BaIn4GeSi2 (P4/mmm) by DFT-HSE06 → E$_{form}$ 0.0 eV/atom
NaGaGeSeS$_{3}$ (P1) by DFT-HSE06 → E$_{form}$ -0.8 eV/atom
In$_{5}$P$_{4}$As (R3m) by DFT-HSE06 (remark: doubtful: it includes the strain energy of another functional's geometry) → E$_{form}$ -0.3 eV/atom
MgCd4ZnSe6 (P3m1) by DFT-r2SCAN → E$_{form}$ -0.9 eV/atom